Calculated properties

Compound & Symmetry & System & Functional & Calculated energy band gap [eV] \\
\hline
Ba$_2$SO & P$\bar{4}$m2 & - & AM05 & 2.27 \\
TiRuSi & Pnma & - & MS0 & 0.00 \\
La$_3$ScO$_6$ & Amm2 & - & HSE12s+SOC & 5.30 \\
LaRhNiSi$_2$(100) slab & I$\bar{4}$m2 & thickness t = 8.1 Å & LDA & 0.00 \\
ordered Cs$_{1.5}$Rb$_{0.5}$NaAs(11$\bar{2}$0) slab & P3m1 & thickness t = 10.8 Å & HSE06 & 0.56 \\
La$_3$Rh$_2$In$_3$(10$\bar{1}$0) slab & P$\bar{6}$2m & thickness t = 13.2 Å & PBEsol & 0.00 \\
Ta$_5$Au(100) slab & Cmmm & thickness t = 5.1 Å & r2SCAN & 0.00 \\
ordered Sr$_{0.25}$Ca$_{0.75}$PdP & Pmm2 & - & HISS & 0.00 \\
CaPb$_2$Br$_6$ & C2/m & - & sX-LDA & 3.77 \\
Mg$_3$Y$_3$PdCu$_2$(10$\bar{1}$0) slab & P$\bar{6}$2m & thickness t = 12.8 Å & r2SCAN & 0.00 \\
Cu$_2$HgSiSSe$_3$ & Cm & - & HISS & 1.56 \\
spodumene (LiAlSi$_2$O$_6$) & - & - & r²SCAN+D3(BJ) & 6.54 \\